{"compound": "Tl2CdZnF6", "space_group": "Fm-3m, no. 225", "method": "DFT (PBEsol)", "compression modulus [GPa]": 75}
{"compound": "TiWNiAl", "space_group": "F-43m, no. 216", "method": "hybrid DFT (HSE06)", "compression modulus [GPa]": 177}
{"compound": "BaSr2SnO", "space_group": "P4/mmm, no. 123", "method": "hybrid DFT (HSE06)", "compression modulus [GPa]": 44}
{"compound": "Ca3BeN2O", "space_group": "P4/mmm, no. 123", "method": "hybrid DFT (HSE06)", "compression modulus [GPa]": 98}
{"compound": "TiMoCN", "space_group": "I-4m2", "method": "DFT (PBEsol)", "compression modulus [GPa]": 327}
{"compound": "Al2Ge4O11", "space_group": "P-1, no. 2", "method": "SevenNet-l3i5+D3(BJ) (machine-learned potential)", "compression modulus [GPa]": 45}
{"compound": "MgIrGa", "space_group": "I4mm, no. 107", "method": "HISS", "compression modulus [GPa]": 129}
{"compound": "Sc3Ni2Hg", "space_group": "P4/mmm, no. 123", "method": "DFT (r2SCAN)", "compression modulus [GPa]": 104}